Calculated properties

| crystal | space group | case | method | remark | result |
|---|---|---|---|---|---|
| tetragonal Hg2GeTe4 | I-4 | biaxially strained by -3% in the (100) plane | PBEsol | - | ΔE vs. the undeformed cell 7.862 meV per atom; mean in-plane stress σ∥ (positive = tensile) -1.377 GPa |
| tetragonal Pd2AuSn | P4/mmm | - | PET-OMat-S (machine-learned potential) | - | Voigt–Reuss–Hill shear modulus 29.44 GPa; Young's modulus E in the Hill approximation 82.29 GPa; single-crystal elastic constant C11 162.5 GPa; single-crystal elastic constant C12 109.6 GPa; single-crystal elastic constant C13 126.8 GPa; single-crystal elastic constant C33 157.8 GPa |
| monoclinic C2CuN2Se2 | C2/m | at a pressure of 1 GPa | r²SCAN+D3(BJ) | - | first-shell N bond distance (max.) 1.161 Å; ΔV/V -4.183 % |
| C17H22B10 | P-1 | - | PET-OMAD-S+D3(BJ) (machine-learned potential) | without LO-TO splitting | highest Γ-point phonon frequency 3115 1/cm |
| monoclinic Ta2MoS5Se | Cm | strained +3% in shear between [100] and [010] | r²SCAN+D3(BJ)-ATM+SOC | - | DOS near EF (about ±0.2 eV) 0.579 states/eV per atom |
| Mg3Al2P4 | C2/c | at 6 GPa | HSE06 | - | calculated Eg (direct) 2.034 eV |
| trigonal Mg2TiO4 (magnesium orthotitanate) | P-3m1 | at the lattice parameters of Mg2SiO4 | HSE06 | - | calculated E_gap 6.16 eV |
| monoclinic MoAsP | P2/c | at the lattice parameters of NbAsP | PBEsol | - | calculated E_gap 0.00 eV |
| rhombohedral Hf5C4Se | R-3m | - | optB86b-vdW | doubtful: it includes the strain energy of another functional's geometry | E_f -1.10 eV/atom |
| tetragonal CsBe4P3 | P4/mmm | - | PBEsol | - | θD^el 473.6 K |
| tetragonal TiNbMo6 | P4/mmm | - | PBEsol | - | E_f -0.11 eV/atom |
| trigonal InHgGaF6 | P312 | - | PBEsol | - | E_f -2.00 eV/atom |